With HSE06, we obtain for Ba<sub>2</sub>F<sub>2</sub>O<sub>2</sub> (C2/m, #12) a computed smallest direct band-gap energy E<sub>g</sub>,dir of 5.03 eV.
With phonons alone in r2SCAN, at 300 K, we obtain for B<sub>2</sub>CTi<sub>2</sub> (R-3m, #166) an electron MFP at room temperature from r²SCAN of 39.9 nm.